PBE predicts that trigonal K₂Pb₇ (space group No. 164) has a N(E) within ~0.4 eV of E_F of 0.529 states/eV per atom. rev-vdW-DF2 predicts that TaMoS2Se2 (space group P3m1) (under -1.5% of biaxial strain in the (0001) plane) has a N(E) within ~0.4 eV of E_F of 0.360 states/eV per atom. PBEsol gives a Va_Pt⁰ center (site 2 of 3) in monoclinic Pt₃Zn₃Al₂ (space group No. 6) (cell size N_atoms = 32) a N(E) within ~0.4 eV of E_F of 0.284 states/eV per atom. PBEsol predicts that rock-salt ZrC (space group No. 225) has a N(E) within ~0.4 eV of E_F of 0.159 states/eV per atom, a G_H of 170.5 GPa, a VRH Young's modulus of 412.6 GPa, a second-order elastic constant C11 of 497.1 GPa, a second-order elastic constant C12 of 106.9 GPa and a second-order elastic constant C44 of 155.9 GPa. Experimentally, it has a shear modulus of 170 GPa (cubic, 293 K, polycrystal average from single-crystal data), a Young's modulus of 390 GPa (293 K), a C11 of 472 GPa (rock salt, single crystal), a C12 of 99 GPa (rock salt, single crystal) and a C44 of 159.3 GPa (cubic, single crystal, 298 K).